Calculated properties

At the HSE06@PBE level, an ultrathin sheet of 1T-SnS2 (3 monolayers) shows a calculated bandgap of 2.38 eV. When SnS2 (P-3m1) is measured, the band gap is 2.27 eV (monolayer).
At the r2SCAN meta-GGA level, the (100) surface of Fe8Co (space group I4/mmm) (8.4 Å film) shows an average distance from each atom to its closest neighbor of 2.439 Å, a z_max − z_min of the slab's atomic positions of 7.098 Å and a minimum distance between any two atoms of 2.415 Å.
According to r2SCAN meta-GGA, Mg_{Na} (12-fold site) in Na2Ge3P3 (space group P-1) (1 out of 8) has a ΔE_sub of 1.46 eV.
At the optB88-vdW level, a (100)-oriented TaNb2Si2 surface (space group P4/mbm) (film thickness 13.4 Å) shows a density of electronic states g(E) within roughly 0.2 eV on either side of the Fermi level of 0.584 states/eV per atom.
According to r²SCANh, Ba substituting for Cs in Cs2ZnPo2 (space group C2/c) (1 in 12) (remark: doubtful) has a net magnetic moment of the simulation cell (spin only) of 0.500 μB and a maximum local spin moment of 0.156 μB.
At the r2SCAN meta-GGA level, a (110)-oriented TaW2Mo surface (space group Fm-3m) (film thickness 4.5 Å) shows a WF of 4.54 eV.
According to PET-OMat-S (machine-learned potential), Sr6InAl (space group I4/mmm) has a bulk modulus B0 of 16 GPa.
According to TM, O_{N} in VTi3C3N (space group R3m) (1 out of 4) has a density of electronic states g(E) within roughly 0.4 eV on either side of the Fermi level of 0.365 states/eV per atom.
According to M06-SX, Cd4HgS2TeSe2 (space group Cm) has a calculated bandgap of 1.04 eV.
According to HISS, a (110)-oriented Li2CaBr4 surface (space group C2/m) (film thickness 8.1 Å) has a calculated bandgap of 6.15 eV.
According to r²SCAN+rVV10+SOC, Zn_{Al} (next to 3 As and 1 P) in Ga5Al3P6As2 (space group Cm) (1 out of 6) (remark: doubtful: it includes the strain energy of another functional's geometry) has a ΔE_sub of 1.34 eV.
According to HSE06 hybrid DFT, a (11-20)-oriented TaNi2P2 surface (space group P-3m1) (film thickness 14.6 Å) has a density of electronic states g(E) within roughly 0.2 eV on either side of the Fermi level of 0.351 states/eV per atom.